Calculated properties

| formula | symmetry | system | functional | result | experiment |
|---|---|---|---|---|---|
| Zr2Mo5CrN8 | P2/m | at 6 GPa | PBEsol | DOS near EF (about ±0.4 eV) 0.440 states/eV per atom | - |
| alpha-tin monoxide | P4/nmm | - | LDA | DOS near EF (about ±0.4 eV) 0.061 states/eV per atom | - |
| tetragonal SnNb2Sr3O9 | P4/mmm | - | AM05 | DOS near EF (about ±0.4 eV) 0.179 states/eV per atom | - |
| rhombohedral CuCo2O4 (copper cobaltite) | R3m | - | PBEsol | DOS near EF (about ±0.4 eV) 0.641 states/eV per atom; spin polarization around the Fermi energy -5.69 %; largest local magnetic moment (spin contribution) 2.281 μB | - |
| tetragonal Ni9PtFeMn | P4mm | - | PBEsol | DOS near EF (about ±0.4 eV) 1.106 states/eV per atom; spin polarization around the Fermi energy -38.25 %; largest local magnetic moment (spin contribution) 3.138 μB | - |
| tetragonal Ni4ZrAs2 | P42/mnm | +2% biaxial (001) strain at constant perpendicular cell length | PBEsol | DOS near EF (about ±0.4 eV) 0.765 states/eV per atom; E(ε) − E(0) 12.37 meV/atom; ⟨σ∥⟩ (tension positive) 7.412 GPa | - |
| Hf5ZrN6 | P2/m | +2% biaxial strain in the (001) plane | PBEsol | DOS near EF (about ±0.4 eV) 0.287 states/eV per atom; E(ε) − E(0) 13.76 meV/atom; ⟨σ∥⟩ (tension positive) 9.493 GPa | - |
| monoclinic TiZrN2 | Cm | - | LAK | DOS near EF (about ±0.4 eV) 0.377 states/eV per atom | - |
| hexagonal MoTi2NbS8 | P-6m2 | - | GFN1-xTB (tight binding) | DOS near EF (about ±0.4 eV) 0.614 states/eV per atom | - |
| AlB7P8 | Imm2 | - | LDA | DOS near EF (about ±0.4 eV) 0.054 states/eV per atom | - |
| orthorhombic SnMg14Sb | Amm2 | +2.4% equibiaxial strain in (001) | AM05 | DOS near EF (about ±0.4 eV) 0.394 states/eV per atom | - |
| orthorhombic CrSb2 (chromium diantimonide) | Pnn2 | - | LAK | DOS near EF (about ±0.4 eV) 0.215 states/eV per atom; largest local magnetic moment (spin contribution) 3.008 μB | CrSb2 (phase not stated): ordered moment 1.94 μB (for Cr, 4 K, neutron diffraction) |